* Cs₂SnBr₃I₃ (R3m), (11-20) plane strained biaxially by -1%: HSE06@PBE calculated energy band gap 1.37 eV; vs expt.: unstrained Cs2SnBr3I3 (cubic, Fm-3m): band gap 1.43 eV
* Nb₃Sn intermetallic (Pm-3m): PBE calculated energy band gap 0.00 eV; vs expt.: Nb3Sn (phase not stated): band gap 0 eV (a metal, no gap)
* Cs₂SiCl₂F₄ (I4/mmm): rSCAN calculated energy band gap 6.08 eV
* cadmium zinc sulfide CdZnS₂ (P3m1), (10-10) plane strained biaxially by +2.4%: PBE0@PBE calculated energy band gap 2.68 eV
* rhombohedral KNbO₃, uniaxially strained by -2% along [11-20]: HSE06@PBE calculated energy band gap 3.71 eV
* pyrite-type HInO₂: PBE calculated energy band gap 1.72 eV; vs expt.: HInO2 (phase not stated): band gap 3.7 eV
* MgZnF4 (P-421m): PBE0@PBE calculated energy band gap 8.02 eV
* lead mercury oxide PbHgO₂ (Pmma), lattice parameters set to PbCdO₂ values: PBE+D3(BJ) calculated energy band gap 0.00 eV
* cadmium mercury zinc telluride Cd₂HgZnTe₄ (P3m1), P3m1 ordered phase, 30% dissimilar pairs: HSE06@PBE calculated energy band gap 0.90 eV
* NaLiNb2O6 (R3), at 3 GPa: PBEsol calculated energy band gap 3.16 eV
* TaNb2N3 (C2/m), at 10 GPa: PBEsol calculated energy band gap 0.00 eV
* zirconium tin sulfide ZrSnS₄, isolated sheet, uniaxial strain of +2% in the sheet plane, transverse to the shortest primitive vector: PBEsol calculated energy band gap 0.18 eV